Crystal  Space group  System  Theory  Electronic density of states near the Fermi level (within about 0.4 eV) [states/eV per atom]
Sc-Hf-Rh-Zn compound ScHfRhZn  F4̄3m  -  r2SCAN+SOC  0.600
GeSi₇  R3̄m  Mg replacing Si (next to 6 Si), 1 of 28 replaced  N12-SX  0.400